First-principles data

Sn3ZrS6Te2 (No. 8), point defect Cl_S (site 2 of 4), 1 out of 12 by r2SCAN → lattice constant a 13.24 angstrom, lattice constant b 7.987 angstrom, lattice constant c 7.334 angstrom, mean dopant-site bond length (CN = 3) 2.845 angstrom, volume change per atom 1.942 %
Na6S2O9 (I4/mmm), N substituting for O (6-fold site), 1 in 18 by r2SCAN → lattice constant a 6.820 angstrom, lattice constant c 9.623 angstrom, mean dopant-site bond length (CN = 6) 2.355 angstrom, volume change per atom 1.346 %
rock salt indium monotelluride, point defect Ta_In, 1 out of 16 by r2SCAN → lattice constant a 6.240 angstrom, mean dopant-site bond length (CN = 6) 2.816 angstrom, volume change per atom 0.608 %
Bi2AgS3F (No. 11), point defect P_S (6-fold site), 1 out of 12 by r2SCAN → lattice constant a 7.439 angstrom, lattice constant b 3.954 angstrom, lattice constant c 10.80 angstrom, mean dopant-site bond length (CN = 6) 2.740 angstrom, volume change per atom -0.503 %
Ta3MoN2 (P3m1), P substituting for N (next to 6 Ta), 1 in 8 by r2SCAN (remark: doubtful: the cell may not be fully relaxed) → lattice constant a 3.127 angstrom, lattice constant c 9.625 angstrom, volume change per atom 3.789 %
Al2ScCNO (No. 166) by r2SCAN → lattice constant a 3.227 angstrom, lattice constant c 44.40 angstrom
wolframite-type magnesium molybdate (No. 13), point defect Pb_Mo, 1 out of 4 by r2SCAN → lattice constant a 4.719 angstrom, lattice constant b 5.790 angstrom, lattice constant c 5.021 angstrom, mean dopant-site bond length (CN = 4) 2.124 angstrom, volume change per atom 5.029 %
NiPt2Ti3Si3 (No. 156) by r2SCAN → lattice constant a 4.078 angstrom, lattice constant c 9.997 angstrom
GaMg3, film with its surfaces parallel to the (111) planes, slab thickness of about 12 Å by PBEsol → lattice constant a 6.100 angstrom, avg. NN distance rNN 3.008 angstrom, thickness d from the bottommost to the topmost atom 10.13 angstrom
InZr4Hf (No. 10) by r2SCAN → lattice constant a 4.458 angstrom, lattice constant b 4.413 angstrom, lattice constant c 7.245 angstrom, theoretical density 8.060 g/cm³, avg. NN distance rNN 3.136 angstrom, average distance from Hf to its 12 nearest neighbors 3.163 angstrom
TaHfGe (No. 129) by r2SCAN → lattice constant a 3.834 angstrom, lattice constant c 7.440 angstrom, theoretical density 13.12 g/cm³, avg. NN distance rNN 2.746 angstrom, shortest interatomic contact 2.711 angstrom
rubidium hexafluorozirconate (Rb2ZrF6) (No. 164) by HSE06 → lattice constant a 6.203 angstrom, lattice constant c 4.884 angstrom [measured: a = 6.16, c = 4.82 Å (X-ray diffraction)]